Simulation summary

formula; symmetry; functional; AFQMC correction to the cohesive energy [eV per atom]
BaMg2Sb2; P-3m1, No. 164; AFQMC on cohesion (against r2SCAN); 0.03
antifluorite lithium oxide; -; AFQMC on cohesion (against r2SCAN); 0.05
lead dioxide; I-42d, No. 122; AFQMC on cohesion (against r2SCAN); 0.20
K3AsO4; I-42m, No. 121; AFQMC on cohesion (against r2SCAN); 0.04
BaMg2(PO4)2; R-3, No. 148; AFQMC on cohesion (against r2SCAN); -0.04
chalcopyrite silver gallium telluride; -; AFQMC on cohesion (against r2SCAN+rVV10); -0.12
CdInAsS; R3m, No. 160; AFQMC on cohesion (against r2SCAN+rVV10); -0.11
β-strontium cyanamide; R-3m, No. 166; AFQMC on cohesion (against r2SCAN); -0.10